bare Ru(0001) surface, HfCl4 adsorbed on a full inhibitor layer of (dimethylamino)dimethyl(octyl)silane (bound by SiMe2(nOct)(NMe2) → SiC12H28N* + ½ H2; 1.9 per nm²), less one molecule per cell,, A = 1.57 nm² per cell
functional: r2SCAN+rVV10
remark: it binds more strongly between the inhibitors; the reference layer relaxed to a lower form
shortest Hf–H distance between the molecule and an inhibitor (Hf in the molecule, H in the inhibitor): 3.37 Å
precursor Hf height above the top non-hydrogen atom of the undisturbed layer: 1.6 Å
net charge of the adsorbed molecule by Bader charge analysis: 0.00 e

bare Cu(111), HfCl4 adsorbed on a full inhibitor layer of imidazole (bound by imidazole → C3H3N2* + ½ H2; 6.1 per nm²), 1.48 nm² cell
functional: r2SCAN+rVV10
shortest Hf–H distance between the molecule and an inhibitor (Hf in the molecule, H in the inhibitor): 3.16 Å
precursor Hf height above the top non-hydrogen atom of the undisturbed layer: 3.1 Å
net charge of the adsorbed molecule by Bader charge analysis: -0.16 e